We ran DFT-r2SCAN on CaNiSi2 in P63/mmc (-1% uniaxial strain along [0001]) and found that its volume is 17 Å³/atom.
When C₅HfSi₃W in P3m1, #156 is calculated with DFT-r2SCAN, the density of states within about 0.2 eV of the Fermi energy is 0.307 states/eV per atom.
When C₅₀H₅₆F₄N₄S₂ in P-1, #2 is calculated with r2SCAN+D3(BJ) (remark: doubtful: it includes the strain energy of another functional's geometry), the heat of formation is -0.1 eV/atom.
When BaLuCuCoO5 in P4mm is calculated with MACE-MPA-0 (machine-learned potential) (remark: without LO-TO splitting), the highest optical phonon frequency at Γ is 570 1/cm.